Computed values

formula & symmetry & system & functional & remark & result \\
\hline
amorphous In-Zn oxide (In:Zn = 2:1) & - & O atom (bonded to 2 In and 1 Zn; 3.24 Å from the defect) at an O vacancy holding two H (charge 0; as two H on metals; the missing O was bonded to 2 In and 2 Zn; nearest metals Zn at 2.1 Å, In at 2.3 Å, In at 2.5 Å, In at 3.0 Å and Zn at 3.3 Å) & r2SCAN & such values missed their lab check; a learned potential made the glass; includes a lasting rearrangement of the glass & quadrupole coupling C_Q of ¹⁷O 5.80 MHz; field-gradient asymmetry η 0.76 \\
interstitial O near the interface of HfO2 on Si(001) & - & 7.1 Å into the amorphous HfO2 from interface 2, the lower (001) face of Si against HfO2, bonded to 2 Hf + 1 O at charge 0, bonded to 3 Hf at charge -2, Fermi level at the VBM of Si, against O2 molecules & HISS & one site in one model; includes a wider rearrangement of the stack; not converged with the cell's size; its depth differs with its charge; not checked against measurements & formation energy (charge -2) -0.99 eV \\
Si(111), with one H on each top Si atom & - & etch step (*Si)SiH2F + H(g) → *Si• + SiH3F(g) (H• breaking the last Si-Si back bond), 1.15 nm² cell & r2SCAN+rVV10 & not checked against measurements & adsorption energy before reaction (negative if bound) -0.04 eV; reaction energy (from the separated reactants to the separated products) -1.02 eV; reaction energy (from the separated reactants to the adsorbed products, before desorption) -1.23 eV; desorption energy of the gaseous product 0.21 eV \\
InGaZnO4 & P2/m & Hf on In's site next to interstitial O, with its cations ordered, on the In site with 6 O neighbours at a mean 2.19 Å, net spin 1 μB at charge +2 and 0 μB at charge +1 & HISS + one-dimensional multiphonon theory with HSE06 coupling & such values missed their lab check badly, and real capture can be far faster & direct multiphonon capture cross-section at 300 K (hole capture at charge +1) 1.4e-19 cm² \\
BN in the cubic F-43m structure with 6.25% of the B atoms replaced by Be (5.3×10²¹ cm⁻³) & - & without spin-orbit coupling, periodic arrangement of neutral dopant atoms, undoped bulk r2SCAN cell dimensions & LAK on r2SCAN geometries & not checked against measurements & shift of the valence band edge on doping (aligned at the host's cores) 0.206 eV; spectral weight kept by the valence band edge 95 %; share of the valence band edge on Be 2.5 %; shift of the conduction band edge on doping (aligned at the host's cores) 0.202 eV; spectral weight kept by the conduction band edge 99 %; share of the conduction band edge on Be 3.1 % \\
monoclinic HfO2 & P21/c & Ca on Hf's site next to S on O's site, charge +1, spin 1/2, on the O site with 3 Hf at a mean 2.08 Å, about C1 symmetry, nucleus: O with 3 Hf at 2.04 to 2.13 Å, 2.62 Å from the atom with the most spin & HSE06 & this charge is never the stable one & principal ¹⁷O hyperfine value (smallest in size) -5.54 MHz; principal ¹⁷O hyperfine value (middle in size) -5.63 MHz; principal ¹⁷O hyperfine value (largest in size) -22.8 MHz; core-polarization part of the isotropic ¹⁷O hyperfine coupling 4.39 MHz \\
4H-silicon carbide & - & pair made of substitutional vanadium on the silicon site and substitutional fluorine on the carbon site, 4H polytype, charge +1, spin 3/2, on the hexagonal site of C and the quasi-cubic site of Si, about C1 symmetry, nucleus: Si with 4 C at 1.87 to 1.89 Å, 5.31 Å from the atom with the most spin & PBEsol on HSE06 geometries & this charge is never the stable one; a state with opposed spins is lower; the ground state is unsure; the isotropic part lacks core polarization & isotropic ²⁹Si hyperfine coupling a -14.5 MHz; axial ²⁹Si hyperfine coupling b (A∥ = a + 2b) -1.10 MHz \\
fluorinated w-ZnO(10$\bar{1}$0) (11.9 F/nm²) & - & ligand transfer F* + TiBr4 → Br* + TiFBr3, which hands Br to a top Zn atom (originally bonded to 4 F and 1 O), 1.34 nm² supercell & ωB97M-V//r2SCAN+rVV10 & not checked against measurements; a ligand has nearly transferred in the adsorbed state; the surface is metastable, as it has a lower form & adsorption energy before reaction (negative if bound) -1.80 eV \\
diffusion of the pair of substitutional Al and a vacancy on Si sites along the Σ11 (113)[1-10] symmetric tilt grain boundary in fluorite NiSi2 & - & - & r2SCAN & not checked against measurements & migration barrier (along [1-10]) 2.13 eV; migration barrier (along [33-2]) 2.79 eV; migration barrier in the easiest direction minus the bulk's 0.68 eV; migration barrier in the easiest direction minus the bulk's, plus the segregation energy 0.14 eV \\
gas-phase dissociative ionization e⁻ + IrCp(vtms) → IrCp + SiMe3(vinyl)⁺ + 2 e⁻ & - & vtms: vinyltrimethylsilane & r2SCAN-D4//ωB97X-D3(BJ) & not checked against measurements & thermochemical threshold energy at 0 K 12.24 eV \\
low-cristobalite SiO$_{2}$(101) carrying 4.9 single (Q³) SiOH groups per 100 Å² & - & reaction O-SnCl3* + NH3 → O-SnCl2(NH2)* + HCl (co-reactant's ligand exchange; following O-H* + SnCl4 → O-SnCl3* + HCl; the grafted Sn is bonded to one O of the surface), cell area 1.63 nm² & r2SCAN+rVV10 & - & highest occupied level of the slab (after the step, with any gaseous product gone, relative to vacuum) -7.81 eV; lowest unoccupied level of the slab (after the step, with any gaseous product gone, relative to vacuum) -3.20 eV; change in the cell's outward dipole (after the step, with any gaseous product gone, from the surface before the step) 0.45 e Å \\
Langmuir-Hinshelwood step O* + C5H5* → OH* + cyclo[CCHCHCHCH]* on the (100) facet of Ir & - & - & rev-vdW-DF2 & this method missed its lab check & activation barrier from the separately adsorbed reactants 1.08 eV \\
HfZrO4 & Pc & Al on Hf's site next to W on Hf's site, polar orthorhombic phase, Hf and Zr in alternate (001) planes, charge 0, spin 1/2, about C1 symmetry, nucleus: Zr with 7 O at 2.01 to 2.35 Å, 3.46 Å from the atom with the most spin & HSE06 & hardly checked against measurements for such a metal; the isotropic part is numerically unsure by about 3 MHz; the isotropic part lacks core polarization & isotropic ⁹¹Zr hyperfine coupling a -10.6 MHz \\
initially bare rutile GeO2(110), after replacing 1.9 O per nm² by S & - & 1.07 nm² cell & HSE06//r2SCAN+rVV10 & sensitive to the slab's thickness & shift of the vacuum level from the unmodified surface (against the potential deep in the slab) -0.04 eV \\
Si–N bond cleavage in SiF$_{3}$-N(CH$_{3}$)$_{2}$ (a cluster model of SiCN) by H$_{3}$PO$_{4}$ in aqueous solution & - & plus 3 explicit H2O, etchant conc. 1 M, proceeding associatively & ωB97M-V/C-PCM//B3LYP-D4 & this method missed its lab check; another path, with a much lower barrier, may be taken instead; rough, as its top isn't a saddle; ωB97M-V's Si-N barriers are far below those from measured etch rates & Gibbs energy barrier at 25 °C (largest rise from the reactants or any minimum reached first) 70.8 kJ/mol; log10 of the Eyring rate per bond in s⁻¹ (25 °C, 1 mol/L of etchant) 0.4 \\
α-Al2O3 & R-3c & C on O's site next to Si on Al's site, charge +1, spin 1, about C1 symmetry, nucleus: Al with 5 O at 1.81 to 1.99 Å and 1 C at 2.18 Å, 2.18 Å from the atom with the most spin & PBEsol on HSE06 geometries & - & quadrupole coupling eQVzz/h of ²⁷Al 4.40 MHz; net spin on the atom (in its Voronoi cell) 0.070 electrons \\
wurtzite AlN & P63mc & Be on Al's site next to a vacancy of N, net spin 0 μB at charge 0 and 1 μB at charge -1 & r2SCAN & such energies were too low in their lab check & vertical photoionization energy (electron release from charge -1) 1.25 eV; vertical emission energy if radiative (hole capture at charge -1) 3.65 eV \\
cubic zirconium nitride & - & vacancy-assisted diffusion of substitutional copper on zirconium sites, path: the lowest for long-range travel & RPBE & not checked against measurements & lowest principal value of the saddle's elastic dipole less the ground state's orientation average (positive if it expands the crystal) -4.0 eV; middle principal value of the saddle's elastic dipole less the ground state's orientation average (positive if it expands the crystal) 2.6 eV; highest principal value of the saddle's elastic dipole less the ground state's orientation average (positive if it expands the crystal) 13.2 eV \\
the aqueous cleavage of the Si-O bond of Si(C(CH3)3)(OH)2-OSiH3 (a cluster model of a low-k film or a silane's monolayer) by water (helped by H3PO4) & - & 3 further explicit waters, etchant at 1 mol/L, associative path & ωB97M-V/SMD//B3LYP-D4 & this method missed its lab check & gas-phase electronic part of the Gibbs energy barrier at 25 °C 78.0 kJ/mol; continuum solvation part of the Gibbs energy barrier at 25 °C -41.8 kJ/mol; zero-point part of the Gibbs energy barrier at 25 °C 17.8 kJ/mol; thermal enthalpy part of the Gibbs energy barrier at 25 °C -2.6 kJ/mol; entropic (-TΔS) part of the Gibbs energy barrier at 25 °C 63.5 kJ/mol \\
clean Pt(111) & - & reaction Cl* + H* → HCl (ligand's removal by adsorbed hydrogen; following HCl → Cl* + H*), 1.07 nm² supercell & r2SCAN+rVV10 & its electronic state is in doubt & zero-point correction to the activation barrier (from the start of the path) -0.04 eV; zero-point correction to the reaction energy (to the separated products) 0.01 eV \\
(011) twin boundary in MnP-type NiSi with interstitial N & - & Γ = 1/0.66 atoms/nm² & RPBE & not checked against measurements & segregation energy from an interstitial site in bulk NiSi (negative if bound) (most stable site) -0.42 eV \\
amorphous In-Ga-Zn-O (In:Ga:Zn = 1:3:6) & - & Zn atom (bonded to 4 O; to 5 O without the defect; 2.85 Å from the defect) at an O vacancy (charge +2; the missing O was bonded to 1 Ga and 3 Zn; nearest metals Zn at 1.7 Å, Ga at 2.3 Å, Ga at 2.6 Å, Zn at 2.8 Å and Zn at 2.8 Å) & r2SCAN & such values missed their lab check; a learned potential made the glass; includes a lasting rearrangement of the glass; the sign means little, as η is near 1 & quadrupole coupling C_Q of ⁶⁷Zn -20.6 MHz; field-gradient asymmetry η 0.90 \\
W monomer on Ta(110) with a quarter of the first-layer atoms replaced by Pt & - & - & PBEsol & the same calculation in r2SCAN+rVV10 missed its lab check on metal adatoms; the added element's arrangement is assumed & adsorption energy from the free atom (negative if bound) -7.187 eV \\
clean Mo(110) & - & band of the Mo-C stretch of CH3 bonded to Mo and Si (mixed with the skeletal bend at Si bonded to three C and three Mo; symmetric Mo-Si stretch of Si bonded to three C and three Mo; one mode per cell) at the reacting site before the step Cl* + SiMe3* → SiMe3Cl (earlier: SiMe3Cl dissociates at its bond to Cl), 1.1 nm² surface cell & rev-vdW-DF2 & such values missed their lab check in r2SCAN+rVV10 & harmonic wavenumber 324 cm-1 \\
polar orthorhombic (Pca21) Hf0.5Zr0.5O2 with Gd on 12.5% of the cation sites and F on 6.25% of the anion sites & - & stress-free, one quasi-random Hf14Zr14Gd4O60F4 cell, uniform polarization reversal with oxygen crossing the cation planes, through Pbcm & r2SCAN+rVV10 & this method missed its lab check; real films switch at far lower fields & intrinsic coercive field from the path's steepest slope (forward) 15.1 MV/cm; intrinsic coercive field from the path's steepest slope (backward) 14.4 MV/cm \\
the gas-phase protolysis YCl3 + N2H4 → Y(NH2NH)Cl2 + HCl & - & - & PBE0-D3(BJ)//ωB97X-D3(BJ) & the same calculation in ωB97M-V missed its lab check on transition metals' reaction enthalpies & reaction enthalpy at 298 K 47.5 kJ/mol \\
zinc-blende indium antimonide & - & nickel interstitial, under the most favourable growth conditions for the dopant, Δμ_Ni = -0.32 eV relative to the elemental phase & r2SCAN+rVV10 with HSE06 band edges & an unsure finite-size correction; a lower state may be missing; the defect may not keep this charge in a larger cell; not checked against measurements & formation energy with Fermi level at valence band top (charge +2) 1.98 eV \\
Ga–P bond cleavage in Ga(OH)$_{2}$(H$_{2}$O)-PH$_{2}$ (a cluster model of GaP) by H$_{3}$PO$_{4}$ in aqueous solution & - & explicit solvation by 6 further H2O, 1 mol dm⁻³ etchant, mechanism in which the metal first coordinates the new ligand & LC-ωPBE-D3(BJ)/SMD//B3LYP-D4 & this method missed its lab check; in ωB97M-V/SMD it lies below a neighboring minimum, so is no barrier from that side; includes the metal's uptake of water; the metal may hold too few waters & Gibbs energy of the third transition state relative to the separated reactants (Ga-P breaks, 25 °C) -22.2 kJ/mol \\
isolated slab with 8 metal-atom layers built from bulk ferroelectric Pca21 ZrO$_{2}$ in the (101) orientation & - & top and bottom surfaces each with 1 NH replacing oxygen per 37 Å² cell, polar direction c & HSE06 on r2SCAN+rVV10 geometries & not checked against measurements; the bare film is only metastable; it may have no barrier to the lower form; sensitive to the arrangement of H; only metastable & change in ionisation energy from the bare film (from the bulk band edge, mean of both faces) -0.63 eV \\
O vacancy with 2 H atoms added near the interface between SiO$_{2}$ and the polar faces of GaN & - & amorphous SiO$_{2}$ on GaN(0001) (Ga face), interface no. 1, 2.5 Å from the interface into the SiO$_{2}$ & HSE06 & one site in one model; the defect moves or rebonds away from this site; the passivant doesn't stay bonded at the defect; not checked against measurements & binding energy (positive if bound) relative to 2 separate atoms of interstitial H 3.9 Å into the amorphous SiO2 (Fermi level at the VBM of GaN) -1.88 eV \\
gas-phase silylation MoH2Cp2 + Si2Cl6 → MoH(SiCl3)Cp2 + SiHCl3 & - & - & ωB97X-D3(BJ) & - & Mo-H distance (reacting bond in the first reactant) 1.67 Å; Mo-H Mayer bond order (reacting bond in the first reactant) 0.84; Hirshfeld charge on the Mo in the first reactant 0.35 e; Si-Si distance (reacting bond in the second reactant) 2.31 Å; Si-Si Mayer bond order (reacting bond in the second reactant) 0.90; Hirshfeld charge on the Si at the reaction site in the second reactant 0.24 e \\
β-gallium oxide & - & pair made of substitutional silicon on the gallium site and substitutional beryllium on the gallium site, charge +1, spin 1/2, on the Ga site with 4 O at a mean 1.84 Å and the Ga site with 4 O at a mean 1.84 Å, about Cs symmetry, nucleus: O with 1 Be at 2.04 Å and 2 Ga at 2.06 Å, with the most spin & HSE06 & - & principal ¹⁷O hyperfine value (smallest in size) 82.1 MHz; principal ¹⁷O hyperfine value (middle in size) 83.1 MHz; principal ¹⁷O hyperfine value (largest in size) -319 MHz; core-polarization part of the isotropic ¹⁷O hyperfine coupling 115 MHz \\